First-principles data

SiCH3/TiSi2(021) adsorption system (C49 phase, Si outermost layer, axes ordered a < c < b); r2SCAN+rVV10//rev-vdW-DF2 (remark: the same calculation in rev-vdW-DF2 missed its lab check); formation energy relative to CH4(g), SiH4(g) and H2(g) -0.51 eV